Calculated properties

At the r²SCAN level, Sr₂PdPtIn₄ in Amm2 shows a mean Bader charge (Sr) of 1.36 e, a mean Bader charge (Pd) of -1.10 e, a mean Bader charge (Pt) of -1.50 e and a mean Bader charge (In) of -0.03 e. At the r²SCAN level, GdPaMn₄Si₄ in P4/mmm shows a mean Bader charge (Gd) of 1.54 e, a mean Bader charge (Pa) of 1.55 e, a mean Bader charge (Mn) of 0.29 e and a mean Bader charge (Si) of -1.07 e. According to r²SCAN, Sc12Mg3Zr in P4/mmm has a mean Bader charge (Sc) of 0.36 e, a mean Bader charge (Mg) of -0.57 e and a mean Bader charge (Zr) of -2.64 e. According to r²SCAN, TlHgZrF₇ in Cmcm has a mean Bader charge (Tl) of 0.93 e, a mean Bader charge (Hg) of 1.41 e, a mean Bader charge (Zr) of 2.88 e and a mean Bader charge (F) of -0.74 e. At the r²SCAN level, Ag2CuPO4 in P1 shows a mean Bader charge (Ag) of 0.60 e, a mean Bader charge (Cu) of 0.85 e, a mean Bader charge (P) of 3.85 e and a mean Bader charge (O) of -1.47 e. At the r²SCAN level, TbNi₄Si in Cmmm shows a mean Bader charge (Tb) of 1.59 e, a mean Bader charge (Ni) of -0.42 e and a mean Bader charge (Si) of 0.07 e. At the r²SCAN level, Y₂Pd₅Ga₃ in Cmc2₁ shows a mean Bader charge (Y) of 1.74 e, a mean Bader charge (Pd) of -0.80 e and a mean Bader charge (Ga) of 0.18 e. At the r2SCAN+rVV10 level, C14H16N2 in P21/c shows a mean Bader charge (C) of 0.09 e, a mean Bader charge (H) of 0.09 e and a mean Bader charge (N) of -1.29 e. According to r²SCAN, YPd2Zn4 in P42/mnm has a mean Bader charge (Y) of 1.77 e, a mean Bader charge (Pd) of -1.08 e and a mean Bader charge (Zn) of 0.10 e. According to r²SCAN, Cu2Ag5 in I4/mmm has a mean Bader charge (Cu) of 0.12 e and a mean Bader charge (Ag) of -0.05 e. At the r²SCAN level, La2Rh4AuSb3 in P-4m2 shows a mean Bader charge (La) of 1.63 e, a mean Bader charge (Rh) of -0.70 e, a mean Bader charge (Au) of -0.57 e and a mean Bader charge (Sb) of 0.04 e. At the r2SCAN+rVV10 level, Y5Sb4 in P63/mcm shows a mean Bader charge (Y) of 1.44 e and a mean Bader charge (Sb) of -1.80 e. At the r²SCAN level, Sr₈Au₂Sn in C2/m shows a mean Bader charge (Sr) of 1.03 e, a mean Bader charge (Au) of -2.78 e and a mean Bader charge (Sn) of -2.69 e. According to r²SCAN, Ba₂Mg₆Al₃ in P-62m has a mean Bader charge (Ba) of 1.17 e, a mean Bader charge (Mg) of 0.92 e and a mean Bader charge (Al) of -2.61 e. At the r2SCAN+rVV10 level, Ba₁₀Bi₄O₃ in I4/mmm shows a mean Bader charge (Ba) of 1.21 e, a mean Bader charge (Bi) of -1.89 e and a mean Bader charge (O) of -1.49 e. According to r²SCAN, La₁₂RhIr₆ in R-3 has a mean Bader charge (La) of 1.23 e, a mean Bader charge (Rh) of -1.82 e and a mean Bader charge (Ir) of -2.16 e. According to r²SCAN, BaAg₈Al₄ in I4/mmm has a mean Bader charge (Ba) of 1.20 e, a mean Bader charge (Ag) of -0.50 e and a mean Bader charge (Al) of 0.70 e. At the r²SCAN level, CaZn₃In in Cmme shows a mean Bader charge (Ca) of 1.40 e, a mean Bader charge (Zn) of -0.37 e and a mean Bader charge (In) of -0.28 e. At the r²SCAN level, BaCu₄Si₂ in Cmmm shows a mean Bader charge (Ba) of 1.28 e, a mean Bader charge (Cu) of -0.15 e and a mean Bader charge (Si) of -0.35 e. According to r²SCAN, Sc5RuIn2 in Pbam has a mean Bader charge (Sc) of 1.36 e, a mean Bader charge (Ru) of -2.87 e and a mean Bader charge (In) of -1.95 e. According to r²SCAN, Hf₃Ti₄Sn₂ in C2/m has a mean Bader charge (Hf) of 0.22 e, a mean Bader charge (Ti) of 0.60 e and a mean Bader charge (Sn) of -1.53 e. At the r²SCAN level, MgZn6Ga8 in R-3 shows a mean Bader charge (Mg) of 1.55 e, a mean Bader charge (Zn) of -0.17 e and a mean Bader charge (Ga) of -0.06 e. According to r²SCAN, CuGaAl in P4₂/mmc has a mean Bader charge (Cu) of -1.65 e, a mean Bader charge (Ga) of 0.07 e and a mean Bader charge (Al) of 1.58 e. At the r²SCAN level, HfTi3Se in Pnma shows a mean Bader charge (Hf) of 0.51 e, a mean Bader charge (Ti) of 0.41 e and a mean Bader charge (Se) of -1.74 e.